Compound	Space group	Case	Theory	Remark	Result
bixbyite scandium(III) oxide	-	hydrogen interstitial migration, path: the lowest for long-range travel, charge -1	DFT (r2SCAN)	a rival form or path lies close; not checked against measurements	migration energy E_m at ΔV/V_0 = -1.5% (hydrostatic) 1.545 eV; migration energy E_m at ΔV/V_0 = +1.5% (hydrostatic) 1.499 eV; diffusion barrier with -2% equibiaxial strain applied in the (001) plane (most favourable orientation) 1.419 eV; migration energy at -1% strain under uniaxial stress along [110], most favorable orientation 1.491 eV; migration energy at +1% strain under uniaxial stress along [110], most favorable orientation 1.468 eV
zincblende boron nitride	-	vacancy-assisted diffusion of substitutional yttrium on boron sites, path: the lowest for long-range travel, charge -3	DFT (r2SCAN)	not checked against measurements	migration energy E_m at ΔV/V_0 = -1.5% (hydrostatic) 4.832 eV; migration energy E_m at ΔV/V_0 = +1.5% (hydrostatic) 4.760 eV; diffusion barrier with -2% equibiaxial strain applied in the (001) plane (most favourable orientation) 4.957 eV; diffusion barrier with +2% equibiaxial strain applied in the (001) plane (most favourable orientation) 4.705 eV; migration energy at -1% strain under uniaxial stress along [110], most favorable orientation 4.866 eV; migration energy at +1% strain under uniaxial stress along [110], most favorable orientation 4.653 eV
alpha-quartz GeO2	P3121	Sn migration by the interstitial mechanism, path: the lowest for long-range travel along one line, charge +4	DFT (r2SCAN)	depends on the cell's size; a rival form or path lies close; not checked against measurements	migration energy E_m at ΔV/V_0 = -1.5% (hydrostatic) 0.948 eV; migration energy E_m at ΔV/V_0 = +1.5% (hydrostatic) 0.919 eV; E_m at -2% biaxial (001) in-plane strain 0.939 eV; E_m at +2% biaxial (001) in-plane strain 0.886 eV; migration energy at -1% strain under uniaxial stress along [100], most favorable orientation 0.953 eV; migration energy at +1% strain under uniaxial stress along [100], most favorable orientation 0.928 eV
rock-salt TiN	Fm-3m	Mn migration by the vacancy mechanism, path: the lowest for long-range travel, on Ti's site, paired with a vacancy of Ti	DFT (PBEsol)	a rival form or path lies close; it may have changed its form; not checked against measurements	migration energy E_m at ΔV/V_0 = -1.5% (hydrostatic) 3.543 eV; migration energy at -1% strain under uniaxial stress along [100], most favorable orientation 3.401 eV; migration energy at +1% strain under uniaxial stress along [100], most favorable orientation 3.187 eV